Within HSE06 ΔSCF on r²SCAN+rVV10 geometries, a Br atom (in Br2Ti; bonded to Ti; accepting an H bond from O; one of 2 alike) of the adsorbed product of the step O-H* + O-TiBr3* → (O)2TiBr2* + HBr (earlier: TiBr4 binds at O-H and loses Br as HBr) on hydroxylated anatase TiO$_{2}$(001) surface (4.7 terminal OH/nm²) (coverage 0.78 per nm²) (remark: not checked against measurements; the real surface's full reconstruction is left out; the product may have lower forms) is found to have a core-level Br 3d5/2 binding-energy shift (relative to Br bonded to Ti in gaseous TiBr4) of -1.32 eV.